First-principles data

crystal, symmetry, case, functional, remark, E_vac − E_VBM [eV]
BeCs2O2(010) surface, C2/m, film 5.9 angstroms in thickness, r2SCAN, -, 2.85
CsPdRbSe2(100) surface, Imm2, film 7.6 angstroms in thickness, HISS, -, 2.92
half-Heusler GeNiTi(110) surface, F-43m, film 7.9 angstroms in thickness, PBEsol, -, 4.16
AuPS2, -, "point defect S_P⁰ in a sheet, periodic cell with 32 atoms", r2SCAN, doubtful, 5.38
CaTiF6, Fm-3m, "(001) surface, 8.2 Å film", LDA, -, 9.60
Cl3CuRb(100) surface, I4/mmm, film 6.8 angstroms in thickness, r2SCAN, -, 6.58
Ag2SnTe3(100) surface, Cmc2_1, film 20.2 angstroms in thickness, HSE06, -, 5.25
HOSeY(100) surface, P2_1/m, film 15.4 angstroms in thickness, r²SCAN+D3(BJ)-ATM, -, 5.46